Calculated properties

## (11-20) Zn3BeS4 surface (space group R3m)
r2SCAN results
IP: 6.4 eV

## Ca3Cu12MgSn16O48 (space group Fmm2)
HSE06 results
volume: 11 Å3/atom